First-principles data

| Formula | Symmetry | Method | Result | expt. |
|---|---|---|---|---|
| Cd4Te3S | Pmm2 | Boltzmann equation in r²SCAN+rVV10 | relative coherence contribution to the lattice thermal conductivity at 300 K (BTE, r2SCAN) 2.65 %; max-to-min anisotropy ratio of the phonon thermal conductivity at 300 K from r²SCAN BTE calculations 1.20; smallest eigenvalue of the κL tensor at 300 K (r2SCAN-BTE) 3.03 W/(m·K); average phonon linewidth-to-frequency ratio at 300 K from the Boltzmann transport equation with r2SCAN 2.61 %; isotropic average of the lattice thermal conductivity tensor at 300 K (Boltzmann transport, r2SCAN meta-GGA) 3.24 W/(m·K) | - |
| chalcopyrite copper aluminum diselenide | No. 122 | Boltzmann equation in r²SCAN | relative coherence contribution to the lattice thermal conductivity at 300 K (BTE, r2SCAN) 1.96 %; max-to-min anisotropy ratio of the phonon thermal conductivity at 300 K from r²SCAN BTE calculations 1.09; smallest eigenvalue of the κL tensor at 300 K (r2SCAN-BTE) 5.56 W/(m·K); average phonon linewidth-to-frequency ratio at 300 K from the Boltzmann transport equation with r2SCAN 1.75 %; isotropic average of the lattice thermal conductivity tensor at 300 K (Boltzmann transport, r2SCAN meta-GGA) 5.72 W/(m·K) | - |
| tetragonal CuCd2GaTe4 | No. 121 | Boltzmann equation in r²SCAN+rVV10 | relative coherence contribution to the lattice thermal conductivity at 300 K (BTE, r2SCAN) 2.36 %; max-to-min anisotropy ratio of the phonon thermal conductivity at 300 K from r²SCAN BTE calculations 1.19; smallest eigenvalue of the κL tensor at 300 K (r2SCAN-BTE) 3.80 W/(m·K); average phonon linewidth-to-frequency ratio at 300 K from the Boltzmann transport equation with r2SCAN 1.83 %; average lattice thermal conductivity at 300 K (r2SCAN+rVV10) 4.3 W/(m·K) | - |
| monoclinic CaGa4O7 | No. 15 | Boltzmann equation in r²SCAN | relative coherence contribution to the lattice thermal conductivity at 300 K (BTE, r2SCAN) 6.76 %; max-to-min anisotropy ratio of the phonon thermal conductivity at 300 K from r²SCAN BTE calculations 1.59; smallest eigenvalue of the κL tensor at 300 K (r2SCAN-BTE) 6.01 W/(m·K); average frequency-normalised phonon broadening at 300 K at the r2SCAN level 1.3 %; r2SCAN direction-averaged lattice thermal conductivity κL at 300 K 7.21 W/(m·K) | - |
| trigonal LaRhI | No. 164 | Boltzmann equation in r²SCAN+rVV10 | relative coherence contribution to the lattice thermal conductivity at 300 K (BTE, r2SCAN) 2.19 %; average phonon linewidth-to-frequency ratio at 300 K from the Boltzmann transport equation with r2SCAN 1.39 % | - |
| rhombohedral ordered Mg0.5Hg0.5Te | No. 160 | Boltzmann equation in r²SCAN | relative coherence contribution to the lattice thermal conductivity at 300 K (BTE, r2SCAN) 3.98 %; max-to-min anisotropy ratio of the phonon thermal conductivity at 300 K from r²SCAN BTE calculations 1.53; smallest eigenvalue of the κL tensor at 300 K (r2SCAN-BTE) 1.32 W/(m·K); average phonon linewidth-to-frequency ratio at 300 K from the Boltzmann transport equation with r2SCAN 5.35 %; r2SCAN direction-averaged lattice thermal conductivity κL at 300 K 1.78 W/(m·K) | - |
| cubic CuInCr4S8 | No. 216 | Boltzmann equation in r²SCAN | relative coherence contribution to the lattice thermal conductivity at 300 K (BTE, r2SCAN) 2.00 %; average phonon linewidth-to-frequency ratio at 300 K from the Boltzmann transport equation with r2SCAN 0.80 % | - |
| orthorhombic tantalum pentoxide (Ta2O5) | No. 59 | Boltzmann equation in r²SCAN | relative coherence contribution to the lattice thermal conductivity at 300 K (BTE, r2SCAN) 4.64 %; κL,max/κL,min (r2SCAN, 300 K) 3.68; lattice thermal conductivity along the least conductive direction at 300 K (r2SCAN) 4.78 W/(m·K); average frequency-normalised phonon broadening at 300 K at the r2SCAN level 2.7 %; isotropic average of the lattice thermal conductivity tensor at 300 K (Boltzmann transport, r2SCAN meta-GGA) 10.85 W/(m·K) | Ta2O5 (phase not stated): thermal conductivity 0.12 W/(m K) (cross-plane, 0.5-2.0 um sputtered film on silicon) |
| tetragonal tricalcium aluminate (Ca3Al2O6) | No. 139 | Boltzmann equation in r²SCAN | relative coherence contribution to the lattice thermal conductivity at 300 K (BTE, r2SCAN) 11.05 %; κL,max/κL,min (r2SCAN, 300 K) 1.8; lattice thermal conductivity along the least conductive direction at 300 K (r2SCAN) 4.67 W/(m·K); average frequency-normalised phonon broadening at 300 K at the r2SCAN level 2.7 %; isotropic average of the lattice thermal conductivity tensor at 300 K (Boltzmann transport, r2SCAN meta-GGA) 7.18 W/(m·K) | - |
| orthorhombic CdGeAsP | No. 24 | Boltzmann equation in r²SCAN | relative coherence contribution to the lattice thermal conductivity at 300 K (BTE, r2SCAN) 0.75 %; max-to-min anisotropy ratio of the phonon thermal conductivity at 300 K from r²SCAN BTE calculations 1.10; smallest eigenvalue of the κL tensor at 300 K (r2SCAN-BTE) 7.85 W/(m·K); average phonon linewidth-to-frequency ratio at 300 K from the Boltzmann transport equation with r2SCAN 1.04 %; r2SCAN direction-averaged lattice thermal conductivity κL at 300 K 8.3 W/(m·K) | - |
| tetragonal ZnInGaTe4 | No. 82 | Boltzmann equation in r²SCAN | relative coherence contribution to the lattice thermal conductivity at 300 K (BTE, r2SCAN) 1.00 %; max-to-min anisotropy ratio of the phonon thermal conductivity at 300 K from r²SCAN BTE calculations 1.16; smallest eigenvalue of the κL tensor at 300 K (r2SCAN-BTE) 4.01 W/(m·K); average frequency-normalised phonon broadening at 300 K at the r2SCAN level 0.9 %; r2SCAN direction-averaged lattice thermal conductivity κL at 300 K 4.45 W/(m·K) | - |
| orthorhombic NaTa3O8 | No. 72 | Boltzmann equation in r²SCAN | relative coherence contribution to the lattice thermal conductivity at 300 K (BTE, r2SCAN) 23.49 %; max-to-min anisotropy ratio of the phonon thermal conductivity at 300 K from r²SCAN BTE calculations 1.66; smallest eigenvalue of the κL tensor at 300 K (r2SCAN-BTE) 2.44 W/(m·K); average phonon linewidth-to-frequency ratio at 300 K from the Boltzmann transport equation with r2SCAN 3.63 %; r2SCAN direction-averaged lattice thermal conductivity κL at 300 K 3.16 W/(m·K) | - |
| orthorhombic magnesium silicon nitride | No. 33 | Boltzmann equation in r²SCAN+rVV10 | relative coherence contribution to the lattice thermal conductivity at 300 K (BTE, r2SCAN) 0.52 %; max-to-min anisotropy ratio of the phonon thermal conductivity at 300 K from r²SCAN BTE calculations 1.15; κ_lat along the lowest-conductivity axis (T = 300 K, r2SCAN+rVV10) 54.4 W/(m·K); average phonon linewidth-to-frequency ratio at 300 K from the Boltzmann transport equation with r2SCAN 0.40 %; isotropic average of the lattice thermal conductivity tensor at 300 K (Boltzmann transport, r2SCAN meta-GGA) 59.59 W/(m·K) | thermal conductivity 23 W/(m K) (ceramic, 300 K) |
| rhombohedral Bi3InSe6 | No. 160 | Boltzmann equation in r²SCAN+rVV10 | relative coherence contribution to the lattice thermal conductivity at 300 K (BTE, r2SCAN) 17.22 %; average phonon linewidth-to-frequency ratio at 300 K from the Boltzmann transport equation with r2SCAN 5.36 %; isotropic average of the lattice thermal conductivity tensor at 300 K (Boltzmann transport, r2SCAN meta-GGA) 1.00 W/(m·K); mean phonon thermal conductivity κph at 300 K and 20 nm grain size calculated using r2SCAN with van der Waals corrections 0.616 W/(m·K) | - |
| wurtzite-stannite Cu2MgSiSe4 | - | Boltzmann equation in r²SCAN+rVV10 | relative coherence contribution to the lattice thermal conductivity at 300 K (BTE, r2SCAN) 3.67 %; max-to-min anisotropy ratio of the phonon thermal conductivity at 300 K from r²SCAN BTE calculations 1.25; smallest eigenvalue of the κL tensor at 300 K (r2SCAN-BTE) 2.99 W/(m·K); average phonon linewidth-to-frequency ratio at 300 K from the Boltzmann transport equation with r2SCAN 2.13 %; isotropic average of the lattice thermal conductivity tensor at 300 K (Boltzmann transport, r2SCAN meta-GGA) 3.47 W/(m·K) | - |
| tetragonal Mg2HgCdS4 | No. 121 | Boltzmann equation in r²SCAN+rVV10 | relative coherence contribution to the lattice thermal conductivity at 300 K (BTE, r2SCAN) 4.42 %; maximum-to-minimum directional phonon thermal conductivity ratio at 300 K from vdW-corrected r²SCAN 2.28; κ_lat along the lowest-conductivity axis (T = 300 K, r2SCAN+rVV10) 1.90 W/(m·K); mean relative phonon linewidth at 300 K (dispersion-corrected r2SCAN) 2.3 %; isotropic average of the lattice thermal conductivity tensor at 300 K (Boltzmann transport, r2SCAN meta-GGA) 3.52 W/(m·K) | - |
| rhombohedral CdAlBiTe | No. 160 | Boltzmann equation in r²SCAN+rVV10 | relative coherence contribution to the lattice thermal conductivity at 300 K (BTE, r2SCAN) 0.64 %; max-to-min anisotropy ratio of the phonon thermal conductivity at 300 K from r²SCAN BTE calculations 1.13; smallest eigenvalue of the κL tensor at 300 K (r2SCAN-BTE) 5.76 W/(m·K); average phonon linewidth-to-frequency ratio at 300 K from the Boltzmann transport equation with r2SCAN 1.13 %; average lattice thermal conductivity at 300 K (r2SCAN+rVV10) 6.3 W/(m·K) | - |
| triclinic As2OSe2 | No. 2 | Boltzmann equation in r²SCAN+rVV10 | relative coherence contribution to the lattice thermal conductivity at 300 K (BTE, r2SCAN) 10.00 %; max-to-min anisotropy ratio of the phonon thermal conductivity at 300 K from r²SCAN BTE calculations 2.62; smallest eigenvalue of the κL tensor at 300 K (r2SCAN-BTE) 0.80 W/(m·K); average phonon linewidth-to-frequency ratio at 300 K from the Boltzmann transport equation with r2SCAN 2.20 %; isotropic average of the lattice thermal conductivity tensor at 300 K (Boltzmann transport, r2SCAN meta-GGA) 1.38 W/(m·K) | - |
| tetragonal Li2ZnSiTe4 | No. 121 | Boltzmann equation in r²SCAN | relative coherence contribution to the lattice thermal conductivity at 300 K (BTE, r2SCAN) 1.21 %; max-to-min anisotropy ratio of the phonon thermal conductivity at 300 K from r²SCAN BTE calculations 2.12; smallest eigenvalue of the κL tensor at 300 K (r2SCAN-BTE) 3.28 W/(m·K); average phonon linewidth-to-frequency ratio at 300 K from the Boltzmann transport equation with r2SCAN 1.08 %; isotropic average of the lattice thermal conductivity tensor at 300 K (Boltzmann transport, r2SCAN meta-GGA) 5.73 W/(m·K) | - |
| rhombohedral ZnGaPS | No. 160 | Boltzmann equation in r²SCAN | relative coherence contribution to the lattice thermal conductivity at 300 K (BTE, r2SCAN) 0.32 %; max-to-min anisotropy ratio of the phonon thermal conductivity at 300 K from r²SCAN BTE calculations 1.09; smallest eigenvalue of the κL tensor at 300 K (r2SCAN-BTE) 30.35 W/(m·K); average phonon linewidth-to-frequency ratio at 300 K from the Boltzmann transport equation with r2SCAN 1.22 %; r2SCAN direction-averaged lattice thermal conductivity κL at 300 K 31.24 W/(m·K) | - |
| monoclinic Ba2PrOsO6 | No. 12 | Boltzmann equation in r²SCAN | relative coherence contribution to the lattice thermal conductivity at 300 K (BTE, r2SCAN) 16.34 %; average phonon linewidth-to-frequency ratio at 300 K from the Boltzmann transport equation with r2SCAN 3.41 % | - |
| monoclinic Ca2NdTaO6 | No. 7 | Boltzmann equation in r²SCAN | relative coherence contribution to the lattice thermal conductivity at 300 K (BTE, r2SCAN) 31.54 %; max-to-min anisotropy ratio of the phonon thermal conductivity at 300 K from r²SCAN BTE calculations 1.10; smallest eigenvalue of the κL tensor at 300 K (r2SCAN-BTE) 1.71 W/(m·K); average phonon linewidth-to-frequency ratio at 300 K from the Boltzmann transport equation with r2SCAN 4.52 %; r2SCAN direction-averaged lattice thermal conductivity κL at 300 K 1.79 W/(m·K) | - |
| monoclinic Ag2Al2Te3Se | No. 5 | Boltzmann equation in r²SCAN+rVV10 | relative coherence contribution to the lattice thermal conductivity at 300 K (BTE, r2SCAN) 8.31 %; max-to-min anisotropy ratio of the phonon thermal conductivity at 300 K from r²SCAN BTE calculations 1.25; smallest eigenvalue of the κL tensor at 300 K (r2SCAN-BTE) 0.98 W/(m·K); average phonon linewidth-to-frequency ratio at 300 K from the Boltzmann transport equation with r2SCAN 3.57 %; isotropic average of the lattice thermal conductivity tensor at 300 K (Boltzmann transport, r2SCAN meta-GGA) 1.11 W/(m·K) | - |
| zinc-blende beryllium selenide | No. 216 | Boltzmann equation in r²SCAN | relative coherence contribution to the lattice thermal conductivity at 300 K (BTE, r2SCAN) 0.00 %; max-to-min anisotropy ratio of the phonon thermal conductivity at 300 K from r²SCAN BTE calculations 1.00; smallest eigenvalue of the κL tensor at 300 K (r2SCAN-BTE) 100.14 W/(m·K); average phonon linewidth-to-frequency ratio at 300 K from the Boltzmann transport equation with r2SCAN 0.20 %; r2SCAN direction-averaged lattice thermal conductivity κL at 300 K 100.1 W/(m·K) | - |
| rhombohedral La6MoO12 | No. 148 | Boltzmann equation in r²SCAN | relative coherence contribution to the lattice thermal conductivity at 300 K (BTE, r2SCAN) 14.00 %; max-to-min anisotropy ratio of the phonon thermal conductivity at 300 K from r²SCAN BTE calculations 1.32; smallest eigenvalue of the κL tensor at 300 K (r2SCAN-BTE) 2.81 W/(m·K); average phonon linewidth-to-frequency ratio at 300 K from the Boltzmann transport equation with r2SCAN 3.30 %; r2SCAN direction-averaged lattice thermal conductivity κL at 300 K 3.1 W/(m·K) | - |
| HgCd3O4 | Pmn21 | Boltzmann equation in r²SCAN | relative coherence contribution to the lattice thermal conductivity at 300 K (BTE, r2SCAN) 14.79 %; average frequency-normalised phonon broadening at 300 K at the r2SCAN level 3.5 % | - |
| orthorhombic BaY2Se4 | No. 62 | Boltzmann equation in r²SCAN | relative coherence contribution to the lattice thermal conductivity at 300 K (BTE, r2SCAN) 9.00 %; max-to-min anisotropy ratio of the phonon thermal conductivity at 300 K from r²SCAN BTE calculations 2.18; smallest eigenvalue of the κL tensor at 300 K (r2SCAN-BTE) 1.69 W/(m·K); average phonon linewidth-to-frequency ratio at 300 K from the Boltzmann transport equation with r2SCAN 1.20 %; r2SCAN direction-averaged lattice thermal conductivity κL at 300 K 2.38 W/(m·K) | - |
| orthorhombic NaAl5Ti2O12 | No. 55 | Boltzmann equation in r²SCAN | relative coherence contribution to the lattice thermal conductivity at 300 K (BTE, r2SCAN) 9.99 %; max-to-min anisotropy ratio of the phonon thermal conductivity at 300 K from r²SCAN BTE calculations 4.17; smallest eigenvalue of the κL tensor at 300 K (r2SCAN-BTE) 4.05 W/(m·K); average phonon linewidth-to-frequency ratio at 300 K from the Boltzmann transport equation with r2SCAN 1.73 %; r2SCAN direction-averaged lattice thermal conductivity κL at 300 K 8.56 W/(m·K) | - |
| BeCdSn2As4 | I-4 | Boltzmann equation in r²SCAN | relative coherence contribution to the lattice thermal conductivity at 300 K (BTE, r2SCAN) 0.38 %; max-to-min anisotropy ratio of the phonon thermal conductivity at 300 K from r²SCAN BTE calculations 1.17; smallest eigenvalue of the κL tensor at 300 K (r2SCAN-BTE) 11.03 W/(m·K); average phonon linewidth-to-frequency ratio at 300 K from the Boltzmann transport equation with r2SCAN 0.54 %; r2SCAN direction-averaged lattice thermal conductivity κL at 300 K 12.3 W/(m·K) | - |
| tetragonal SrTi2Nb2O6 | No. 123 | Boltzmann equation in r²SCAN | relative coherence contribution to the lattice thermal conductivity at 300 K (BTE, r2SCAN) 5.97 %; average phonon linewidth-to-frequency ratio at 300 K from the Boltzmann transport equation with r2SCAN 2.57 % | - |
| tetragonal Ba4Hf3O10 | No. 139 | Boltzmann equation in r²SCAN | relative coherence contribution to the lattice thermal conductivity at 300 K (BTE, r2SCAN) 10.92 %; max-to-min anisotropy ratio of the phonon thermal conductivity at 300 K from r²SCAN BTE calculations 1.89; smallest eigenvalue of the κL tensor at 300 K (r2SCAN-BTE) 2.83 W/(m·K); average phonon linewidth-to-frequency ratio at 300 K from the Boltzmann transport equation with r2SCAN 2.56 %; r2SCAN direction-averaged lattice thermal conductivity κL at 300 K 4.51 W/(m·K) | - |
| spinel cobalt chromite | - | Boltzmann equation in r²SCAN | relative coherence contribution to the lattice thermal conductivity at 300 K (BTE, r2SCAN) 1.21 %; average phonon linewidth-to-frequency ratio at 300 K from the Boltzmann transport equation with r2SCAN 0.48 % | - |